Simulation summary

(010) MgSnZn2O4 surface (Cm), d_slab = 5.0 Å by LDA (remark: doubtful: it includes the strain energy of another functional's geometry) -> E_surf 0.74 J/m²
(10-10) TiNbSi surface (P-62m), d_slab = 11.7 Å by HISS+SOC -> theoretical bandgap energy 0.00 eV
Hf3NbN4 (R-3m) by PET-OMat-S (machine-learned potential) -> frequency of the lowest Γ-point optical mode (negative values denote imaginary frequencies) 88.57 cm⁻¹
MgAl2S2Se2 (P1) by r²SCAN -> electron band mass 0.48 m_0